When cubic Al₃Dy [No. 221] (partner: Al(111)) is calculated with r2SCAN, the work of adhesion at the interface with Al(111) calculated with the r2SCAN functional is 2.06 J/m^2.